At the DFT (r2SCAN) level, monoclinic thallium iron sulfide (TlFe2S3) (space group No. 11) shows a vibrational free energy at 50 K of 34 meV atom⁻¹, a vibrational free energy at 100 K of 27 meV atom⁻¹, a vibrational free energy at 200 K of 4 meV atom⁻¹, a vibrational free energy at 298 K of -29 meV atom⁻¹, a vibrational free energy at 600 K of -174 meV atom⁻¹ and a vibrational free energy at 1000 K of -423 meV atom⁻¹.
At the r²SCAN+U level, monoclinic NiFe2(PO4)2 (space group No. 14) shows a vibrational free energy at 50 K of 86 meV atom⁻¹, a vibrational free energy at 100 K of 85 meV atom⁻¹, a vibrational free energy at 200 K of 77 meV atom⁻¹, a vibrational free energy at 298 K of 64 meV atom⁻¹, a vibrational free energy at 600 K of -11 meV atom⁻¹ and a vibrational free energy at 1000 K of -163 meV atom⁻¹.
At the r²SCAN+rVV10 level, tetragonal Sr4SbAsO (space group No. 107) shows a vibrational free energy at 50 K of 25 meV atom⁻¹, a vibrational free energy at 100 K of 20 meV atom⁻¹, a vibrational free energy at 200 K of -5 meV atom⁻¹, a vibrational free energy at 298 K of -40 meV atom⁻¹, a vibrational free energy at 600 K of -193 meV atom⁻¹ and a vibrational free energy at 1000 K of -455 meV atom⁻¹.
At the r²SCAN+U level, BaW2O6 (space group C2/m) shows a vibrational free energy at 50 K of 64 meV atom⁻¹, a vibrational free energy at 100 K of 61 meV atom⁻¹, a vibrational free energy at 200 K of 49 meV atom⁻¹, a vibrational free energy at 298 K of 29 meV atom⁻¹, a vibrational free energy at 600 K of -69 meV atom⁻¹ and a vibrational free energy at 1000 K of -254 meV atom⁻¹.
According to DFT (r2SCAN), monoclinic Gd2OS2 (space group No. 14) has a vibrational free energy at 50 K of 40 meV atom⁻¹, a vibrational free energy at 100 K of 37 meV atom⁻¹, a vibrational free energy at 200 K of 21 meV atom⁻¹, a vibrational free energy at 298 K of -5 meV atom⁻¹, a vibrational free energy at 600 K of -125 meV atom⁻¹ and a vibrational free energy at 1000 K of -342 meV atom⁻¹.
At the DFT (r2SCAN) level, triclinic calcium silver zinc fluoride (CaAg2ZnF8) (space group No. 2) shows a vibrational free energy at 50 K of 42 meV atom⁻¹, a vibrational free energy at 100 K of 39 meV atom⁻¹, a vibrational free energy at 200 K of 23 meV atom⁻¹, a vibrational free energy at 298 K of -2 meV atom⁻¹, a vibrational free energy at 600 K of -120 meV atom⁻¹ and a vibrational free energy at 1000 K of -334 meV atom⁻¹.
According to DFT (r2SCAN), Nb2FePtSn2 (space group I-42d) has a vibrational free energy at 50 K of 33 meV atom⁻¹, a vibrational free energy at 100 K of 30 meV atom⁻¹, a vibrational free energy at 200 K of 13 meV atom⁻¹, a vibrational free energy at 298 K of -15 meV atom⁻¹, a vibrational free energy at 600 K of -143 meV atom⁻¹ and a vibrational free energy at 1000 K of -372 meV atom⁻¹.
At the DFT (r2SCAN) level, thiospinel CoRh2S4 (space group Fd-3m) shows a vibrational free energy at 50 K of 47 meV atom⁻¹, a vibrational free energy at 100 K of 45 meV atom⁻¹, a vibrational free energy at 200 K of 34 meV atom⁻¹, a vibrational free energy at 298 K of 14 meV atom⁻¹, a vibrational free energy at 600 K of -89 meV atom⁻¹ and a vibrational free energy at 1000 K of -283 meV atom⁻¹.
According to DFT (r2SCAN), Al5O8 (space group P63mc) has a vibrational free energy at 50 K of 87 meV atom⁻¹, a vibrational free energy at 100 K of 86 meV atom⁻¹, a vibrational free energy at 200 K of 82 meV atom⁻¹, a vibrational free energy at 298 K of 73 meV atom⁻¹, a vibrational free energy at 600 K of 13 meV atom⁻¹ and a vibrational free energy at 1000 K of -121 meV atom⁻¹.
According to DFT (r2SCAN), cubic Ti4ON3 (space group No. 221) has a vibrational free energy at 50 K of 67 meV atom⁻¹, a vibrational free energy at 100 K of 66 meV atom⁻¹, a vibrational free energy at 200 K of 59 meV atom⁻¹, a vibrational free energy at 298 K of 45 meV atom⁻¹, a vibrational free energy at 600 K of -36 meV atom⁻¹ and a vibrational free energy at 1000 K of -198 meV atom⁻¹.
According to r²SCAN+U, triclinic ZnCo(PO4)(OH) (space group No. 2) has a vibrational free energy at 50 K of 108 meV atom⁻¹, a vibrational free energy at 100 K of 106 meV atom⁻¹, a vibrational free energy at 200 K of 98 meV atom⁻¹, a vibrational free energy at 298 K of 84 meV atom⁻¹, a vibrational free energy at 600 K of 9 meV atom⁻¹ and a vibrational free energy at 1000 K of -140 meV atom⁻¹.
According to DFT (r2SCAN), BaGa4 (space group I4/mmm) has a vibrational free energy at 50 K of 22 meV atom⁻¹, a vibrational free energy at 100 K of 16 meV atom⁻¹, a vibrational free energy at 200 K of -9 meV atom⁻¹, a vibrational free energy at 298 K of -45 meV atom⁻¹, a vibrational free energy at 600 K of -201 meV atom⁻¹ and a vibrational free energy at 1000 K of -468 meV atom⁻¹.
According to r²SCAN+rVV10, orthorhombic barium strontium manganese selenide (BaSrMnSe3) (space group No. 62) has a vibrational free energy at 50 K of 22 meV atom⁻¹, a vibrational free energy at 100 K of 16 meV atom⁻¹, a vibrational free energy at 200 K of -9 meV atom⁻¹, a vibrational free energy at 298 K of -46 meV atom⁻¹, a vibrational free energy at 600 K of -204 meV atom⁻¹ and a vibrational free energy at 1000 K of -472 meV atom⁻¹.
At the r²SCAN+rVV10 level, Na2Ca3Br8 (space group C2/m) shows a vibrational free energy at 50 K of 21 meV atom⁻¹, a vibrational free energy at 100 K of 13 meV atom⁻¹, a vibrational free energy at 200 K of -15 meV atom⁻¹, a vibrational free energy at 298 K of -54 meV atom⁻¹, a vibrational free energy at 600 K of -220 meV atom⁻¹ and a vibrational free energy at 1000 K of -500 meV atom⁻¹.
At the DFT (r2SCAN) level, stranskiite (CuZn2(AsO4)2) shows a vibrational free energy at 50 K of 71 meV atom⁻¹, a vibrational free energy at 100 K of 70 meV atom⁻¹, a vibrational free energy at 200 K of 60 meV atom⁻¹, a vibrational free energy at 298 K of 43 meV atom⁻¹, a vibrational free energy at 600 K of -44 meV atom⁻¹ and a vibrational free energy at 1000 K of -214 meV atom⁻¹.
According to r²SCAN+U, monoclinic MnOF (space group No. 12) has a vibrational free energy at 50 K of 64 meV atom⁻¹, a vibrational free energy at 100 K of 63 meV atom⁻¹, a vibrational free energy at 200 K of 54 meV atom⁻¹, a vibrational free energy at 298 K of 38 meV atom⁻¹, a vibrational free energy at 600 K of -48 meV atom⁻¹ and a vibrational free energy at 1000 K of -218 meV atom⁻¹.
At the DFT (r2SCAN) level, calciborite (calcium metaborate) (space group No. 56) shows a vibrational free energy at 50 K of 112 meV atom⁻¹, a vibrational free energy at 100 K of 112 meV atom⁻¹, a vibrational free energy at 200 K of 107 meV atom⁻¹, a vibrational free energy at 298 K of 97 meV atom⁻¹, a vibrational free energy at 600 K of 38 meV atom⁻¹ and a vibrational free energy at 1000 K of -87 meV atom⁻¹.
At the r²SCAN+rVV10 level, alphaII-vanadyl phosphate shows a vibrational free energy at 50 K of 94 meV atom⁻¹, a vibrational free energy at 100 K of 93 meV atom⁻¹, a vibrational free energy at 200 K of 86 meV atom⁻¹, a vibrational free energy at 298 K of 74 meV atom⁻¹, a vibrational free energy at 600 K of 5 meV atom⁻¹ and a vibrational free energy at 1000 K of -138 meV atom⁻¹.
According to DFT (r2SCAN), monoclinic calcium tungsten oxide (Ca2WO5) (space group No. 5) has a vibrational free energy at 50 K of 66 meV atom⁻¹, a vibrational free energy at 100 K of 65 meV atom⁻¹, a vibrational free energy at 200 K of 55 meV atom⁻¹, a vibrational free energy at 298 K of 38 meV atom⁻¹, a vibrational free energy at 600 K of -51 meV atom⁻¹ and a vibrational free energy at 1000 K of -224 meV atom⁻¹.
According to DFT (r2SCAN), monoclinic La(CN2)F (space group No. 11) has a vibrational free energy at 50 K of 89 meV atom⁻¹, a vibrational free energy at 100 K of 87 meV atom⁻¹, a vibrational free energy at 200 K of 77 meV atom⁻¹, a vibrational free energy at 298 K of 59 meV atom⁻¹, a vibrational free energy at 600 K of -30 meV atom⁻¹ and a vibrational free energy at 1000 K of -199 meV atom⁻¹.
At the r²SCAN+U level, tetragonal nickel cobalt gallium oxide (NiCoGaO4) (space group No. 91) shows a vibrational free energy at 50 K of 76 meV atom⁻¹, a vibrational free energy at 100 K of 75 meV atom⁻¹, a vibrational free energy at 200 K of 69 meV atom⁻¹, a vibrational free energy at 298 K of 57 meV atom⁻¹, a vibrational free energy at 600 K of -15 meV atom⁻¹ and a vibrational free energy at 1000 K of -164 meV atom⁻¹.
At the DFT (r2SCAN) level, La2Ag2O2SeS (space group P4mm) shows a vibrational free energy at 50 K of 33 meV atom⁻¹, a vibrational free energy at 100 K of 28 meV atom⁻¹, a vibrational free energy at 200 K of 7 meV atom⁻¹, a vibrational free energy at 298 K of -25 meV atom⁻¹, a vibrational free energy at 600 K of -164 meV atom⁻¹ and a vibrational free energy at 1000 K of -408 meV atom⁻¹.
At the DFT (r2SCAN) level, Ba3Ir2O9 (space group R-3c) shows a vibrational free energy at 50 K of 57 meV atom⁻¹, a vibrational free energy at 100 K of 54 meV atom⁻¹, a vibrational free energy at 200 K of 41 meV atom⁻¹, a vibrational free energy at 298 K of 19 meV atom⁻¹, a vibrational free energy at 600 K of -86 meV atom⁻¹ and a vibrational free energy at 1000 K of -281 meV atom⁻¹.
According to r²SCAN+rVV10, β-technetium trichloride has a vibrational free energy at 50 K of 40 meV atom⁻¹, a vibrational free energy at 100 K of 37 meV atom⁻¹, a vibrational free energy at 200 K of 23 meV atom⁻¹, a vibrational free energy at 298 K of -2 meV atom⁻¹, a vibrational free energy at 600 K of -119 meV atom⁻¹ and a vibrational free energy at 1000 K of -332 meV atom⁻¹.